Calculated properties

At the DFT-PBEsol level, a random distribution of Mn on the Mo sublattice of Mo (Im3̄m) (12.0 for every 100 sites of the host lattice, starting from ferromagnetic order) (remark: from only two cells) shows a shortest distance from Mn to the nearest Mn of 2.64 Å, a shortest distance from Mn to the nearest Mo of 2.58 Å and a shortest distance from Mo to the nearest Mo of 2.58 Å.